Simulation summary

PtPd4Cu4 [I4/mmm], (001) surface, 5.6 Å film by r2SCAN+rVV10 => work function 5.0 eV
MoZr₃C₂N₂(010) surface [Cm], t_film = 6.4 Å by DFT-PBEsol => work function 3.3 eV
Co₂Fe(001) surface [C2/m], t_film = 4.0 Å by DFT-PBEsol => work function 4.9 eV
InPt₃(0001) surface [P6₃/mmc], t_film = 9.2 Å by r2SCAN+rVV10 => work function 5.2 eV
Ru₂YbGe₂(100) surface [I4/mmm], t_film = 6.3 Å by DFT-PBEsol => work function 4.3 eV
In₂ZnPdPt₂Hf₃(010) surface [Amm2], t_film = 6.4 Å by vdW-DF-cx => work function 4.0 eV
Pt₂Nb(110) surface [Immm], t_film = 9.1 Å by r2SCAN+SOC => work function 4.8 eV
Al₅CuIr₄(110) surface [P4/mmm], t_film = 8.4 Å by r2SCAN+D3(BJ) => work function 5.0 eV
Pt2Al [Pnma], (100) surface, 5.4 Å film by DFT (r2SCAN) (remark: doubtful: the cells may differ in a second way, such as a distortion that only some of them made, so their differences needn't come from the stated change) => work function 4.6 eV
Ag₄Sc(110) surface [I4/m], t_film = 9.2 Å by r2SCAN+SOC => work function 4.1 eV
Nb₂Ti(100) surface [I4/mmm], t_film = 11.4 Å by optB88-vdW => work function 3.2 eV
Ag₇Au₄Sb(100) surface [C2/m], t_film = 13.0 Å by DFT (LDA) => work function 4.6 eV
Hf₅C₄N(010) surface [Immm], t_film = 9.2 Å by DFT (r2SCAN) => work function 3.4 eV
GaNi₂Y₂(010) surface [Immm], t_film = 7.9 Å by DFT-PBEsol => work function 3.9 eV
SnAuPd₄(100) surface [C2/m], t_film = 12.5 Å by DFT-PBEsol => work function 4.6 eV
MoTa₃Si₂(110) surface [Fmm2], t_film = 4.3 Å by HSE12s+SOC => work function 4.0 eV